Simulation summary

- 0.5 ML O(3-fold hollow)/Mo(110)-(2×1), surface Mo atom (bonded to O and 10 Mo, and to C of the adsorbate; 1.1 Å below the adsorbate-free surface's top heavy atom; one of 2 alike) beside the adsorbed product of the step InMe3 → InMe2* + Me*, surface coverage 0.89 nm⁻²: PBEsol ΔSCF on r²SCAN+rVV10 geometries (remark: its lab check passed, but had no case like this; the product may have lower forms) Mo 3d5/2 binding energy (referenced to the Fermi level, calibrated to one measured line) 228.06 eV, XPS chemical shift of Mo 3d5/2 from the substrate component 0.17 eV